First-principles data

CrPt (P4/mmm), -1% uniaxial strain along [001] by DFT-r2SCAN → calculated bandgap energy 0.00 eV
GeHfO3 (Pm-3m, #221), under 12 GPa by DFT-HSE06 → calculated direct gap Eg,dir 2.866 eV
AlCHf2 MAX phase (P6_3/mmc, #194) by DFT-PBEsol (remark: without LO-TO splitting) → highest phonon wavenumber at q = 0 (without LO–TO splitting) 613 1/cm
C2H7N3O2 (P-1), at 2 GPa by HSE06+D3 → calculated bandgap energy 5.06 eV
cristobalite-type germania (P4_12_12, #92), +2% [100] uniaxial strain by DFT-PBEsol → strain energy 0.635 meV atom⁻¹, tension-positive uniaxial stress 0.795 GPa
Ir7Ni (Fm-3m, #225), -1.5% [110] uniaxial strain by DFT-PBEsol → calculated density 21.35 g/cc, average distance from each atom to its closest neighbor 2.649 angstrom, shortest Ni–neighbor distance in the first coordination shell 2.649 angstrom, longest Ni–neighbour distance in the first coordination sphere 2.693 angstrom, average lateral strain 0.370 %
LaLuO3 (Pnma), -3.6% biaxial strain in the (100) plane by DFT-PBEsol → calculated bandgap energy 3.99 eV; vs expt.: unstrained LaLuO3 (perovskite, Pnma): optical gap 5.6 eV
GePb3Se4 (C2/m, #12) by r2SCAN+rVV10 → formation energy per atom -0.38 eV/atom
alpha-tetrafluoromethane, under 1.5 GPa by HSE06+BSE → lowest direct exciton binding energy 3.386 eV, first bright exciton energy EX 9.837 eV, RI at 589 nm (incl. excitons) 1.372
V2GaC (P63/mmc), +2% biaxial strain in the (0001) plane by DFT-PBEsol → N(E) within ~0.2 eV of EF 0.558 states/eV per atom, strain energy 9.532 meV atom⁻¹, mean in-plane normal stress in the tension-positive convention 6.491 GPa
Cu3NiRu (Imm2, #44), shear strain of +3.38% between the [010] and [100] directions by SCAN+rVV10 → N(E) within ~0.2 eV of EF 0.870 states/eV per atom
Al4As4HgSe (R3m, #160), lattice fixed to that of HgGa4As4Se by DFT-PBEsol → conduction-band effective mass 0.09 m0
CdO6Sc2Sn (R3, #146), +0.5% [0001] uniaxial strain by DFT-r2SCAN → lattice parameter a 5.427 angstrom, c 14.63 angstrom, calculated density 5.566 g/cc, average distance from each atom to its closest neighbor 2.075 angstrom, shortest Sc–neighbor distance in the first coordination shell 2.057 angstrom, longest Sc–neighbour distance in the first coordination sphere 2.214 angstrom
Sr8InN4 (R-3m) by DFT (LDA) → N(E) within ~0.4 eV of EF 0.420 states/eV per atom
BiCl6MgRb (P312, #149) by SCAN → E_onset (α = 10 μm⁻¹) 4.373 eV, reflectance R at λ = 589 nm 9.447 %, optical constant n at 589 nm 1.887, imaginary part of the refractive index at 589 nm 0.000, optical constant n at 193 nm 0.935, imaginary part of the refractive index at 193 nm 0.950
InPd7 (I4/mmm, #139), under 7.5 GPa by LDA (VWN) → N(E) within ~0.2 eV of EF 1.252 states/eV per atom
CuGaS6Ti2 (R3, #146) by DFT-r2SCAN → conduction-band effective mass 0.72 m0
Y2AgZn4Ga3 (P-4m2) by PET-OMat-S (machine-learned potential) → formation energy per atom -0.40 eV/atom
lead iron tantalate (Pmm2, #25) by LAK (remark: not the ground state) → total magnetic moment per atom 0.50 μ_B/atom
MgPbP2 (I-42d), +2.4% uniaxial strain along [001], other dimensions held by DFT-PBEsol → conduction-band effective mass 0.05 m0
W3Si2 (P4/mbm) by r2SCAN-L → N(E) within ~0.2 eV of EF 0.490 states/eV per atom
Pt2MnGa (Fm-3m) by DFT-PBEsol → cell volume per atom 14.4 Å³/atom
TlY3 (Pm-3m, #221) by PBEsol+SOC → N(E) within ~0.2 eV of EF 1.433 states/eV per atom
RuFe2ZnC (P4/mmm), at 15 GPa by LDA+SOC → total magnetic moment per atom 0.53 μ_B/atom
Hf2MnPt9 (P4/mmm, #123), FM by DFT-HSE06 → calculated bandgap energy 0.00 eV
PSiZr3 (Cmcm, #63) by PET-MAD-S 1.6 (machine-learned potential) (remark: doubtful: it relaxed to a cell whose proportions differ from the given one's by over 8%) → cell volume per atom 20.0 Å³/atom
CdFe4Ta (F-43m, #216) by DFT-PBEsol → total magnetic moment per atom 0.99 μ_B/atom
OSn2 (P4_2/mnm, #136) by DFT-HSE06 → cell volume per atom 21.4 Å³/atom
Cr3Ni2O8 (Cmc2_1, #36) by DFT-r2SCAN → calculated band gap on the k-point mesh, which may exceed the true gap (0 if below 0.1 eV) 0.00 eV
AlNi4U (F-43m, #216) by rMS-RPBEl → cell volume per atom 13.1 Å³/atom
MgScAu4Zn2 (R3m), R3m order with 75% unlike pairs by MACE-MPA-0 (machine-learned potential) → GH 19.75 GPa, aggregate Young's modulus Y (VRH) 55.36 GPa, highest zone-center phonon frequency of the computed cell 246.8 1/cm, energy relative to the R-3m ordering with 100% unlike pairs 16.12 meV atom⁻¹, Hill-averaged Poisson ratio 0.402, longitudinal acoustic velocity (polycrystalline average) 3.200 km s⁻¹
ordered Hf0.5Ti0.5PtCuIn (I-4, #82) by DFT-PBEsol → N(E) within ~0.4 eV of EF 0.469 states/eV per atom